Calculated properties

Calculations on BF* + * → B* + F* on Mo(321), with * a surface site with harmonic transition-state theory on r2SCAN+rVV10//rev-vdW-DF2 (remark: the same calculation in rev-vdW-DF2 missed its lab check on barriers) yield a log₁₀ of the forward rate constant k_f (s⁻¹) at 200 °C of 6.5, a log₁₀ of the forward rate constant k_f (s⁻¹) at 300 °C of 7.6, a log₁₀ of the forward rate constant k_f (s⁻¹) at 400 °C of 8.3 and a log10 of the reverse reaction rate per site in s⁻¹ at unit coverages and 300 °C of 2.2.